We ran r²SCAN+rVV10 on CdBaTl2Br2F4 (P4/nmm) and found that its volume is 22.0 Å³ per atom.
We ran r²SCAN+rVV10 on intermetallic HgCd2 (P-3m1) and found that its volume is 22.0 Å³ per atom.
When NaYAg2 (P4/nmm) is calculated with r²SCAN+rVV10, the volume is 23.1 Å³ per atom.
When SrCaZr10Bi2N5 (Imm2) is calculated with DFT-r2SCAN, the volume is 19.6 Å³ per atom.
We ran DFT-r2SCAN on VSb4S8 (I-4m2) and found that its volume is 26.6 Å³ per atom.
When InMg11Se8S4 (P1) is calculated with HSEsol, the volume is 25.0 Å³ per atom.
When Lu2GdH3O3 (I-4m2) is calculated with DFT-r2SCAN, the volume is 11.8 Å³ per atom.
When CaSnF6 (calcium tin fluoride) (P4_2/m) is calculated with rev-vdW-DF2, the volume is 13.5 Å³ per atom.
We ran DFT-r2SCAN on V2TeO7 (Pca2_1) and found that its volume is 17.9 Å³ per atom.
When BaHgTe2 (Pa-3) is calculated with r²SCAN+rVV10, the volume is 39.2 Å³ per atom.
We ran r²SCAN+rVV10 on In3AgAs2Te2 (P-4m2) and found that its volume is 30.7 Å³ per atom.
We ran DFT-r2SCAN on NiAg2In6 (P-3m1) and found that its volume is 22.4 Å³ per atom.